First-principles data

* solid Ti(C8H11)Br3 (C8H11 has SMILES Cc1cc[c-](C)c1C), molecular solid, P$\bar{1}$, 2 f.u. per primitive cell: rev-vdW-DF2 mean distance between bonded titanium and bromine atoms 2.402 Å, mean distance between bonded titanium and carbon atoms 2.359 Å, shortest nonbonded C...C distance between molecules 3.43 Å, closest intermolecular Br···C contact 3.55 Å, shortest nonbonded H...H distance between molecules 2.32 Å